First-principles data

Formula; Symmetry; Theory; Lowest zone-center optical phonon frequency (negative if imaginary) [cm-1]
YPdScO₄ (yttrium palladium scandium oxide); I4mm; MACE-MPA-0 (machine-learned potential); -40.31